Calculated properties

B2GP-PLYP-D3(BJ)//ωB97X-D3(BJ) predicts that the gas-phase dissociative ionization e⁻ + HfCl3(acac) → HfCl2(acac)⁺ + Cl + 2 e⁻ (acac: acetylacetonato) (remark: not checked against measurements) has a thermochemical reaction threshold ΔE(0 K) of 10.43 eV.
PBE0-D3(BJ)//ωB97X-D3(BJ) gives the gas-phase dissociative ionization e⁻ + Ti(NMe2)(OH)3 → Ti(NMe2)(OH)2⁺ + OH + 2 e⁻ (remark: not checked against measurements) a thermochemical reaction threshold ΔE(0 K) of 10.98 eV.
r2SCAN-D4//ωB97X-D3(BJ) predicts that the gas-phase dissociative electron attachment e⁻ + EtCOOH → CH2C(O)OH⁻ + CH3 (parent molecule: propionic acid) (remark: not checked against measurements) has a thermochemical reaction threshold ΔE(0 K) of 1.70 eV.
PBE0-D3(BJ)//ωB97X-D3(BJ) predicts that the gas-phase ion-pair formation e⁻ + ZrCpCl3 → ZrCpCl2⁺ + Cl⁻ + e⁻ (remark: not checked against measurements) has a thermochemical reaction threshold ΔE(0 K) of 8.03 eV.
ωB97M-V//ωB97X-D3(BJ) predicts that the gas-phase dissociative ionization e⁻ + GaMe2(OAc) → GaMe(OAc)⁺ + CH3 + 2 e⁻ (remark: not checked against measurements) has a thermochemical reaction threshold ΔE(0 K) of 9.66 eV.
PBE0-D3(BJ)//ωB97X-D3(BJ) predicts that the gas-phase dissociative electron attachment e⁻ + WSF3 → WSF2⁻ + F (remark: not checked against measurements) has a thermochemical reaction threshold ΔE(0 K) of 3.25 eV.
ωB97M-V//ωB97X-D3(BJ) predicts that the gas-phase dissociative electron attachment e⁻ + OsI3 → OsI2 + I⁻ (remark: not checked against measurements) has a thermochemical reaction threshold ΔE(0 K) of -1.14 eV.
ωB97M-V//ωB97X-D3(BJ) gives the gas-phase dissociative ionization e⁻ + TaCl4(OtBu) → TaCl3(OtBu)⁺ + Cl + 2 e⁻ (remark: not checked against measurements) a thermochemical reaction threshold ΔE(0 K) of 10.12 eV.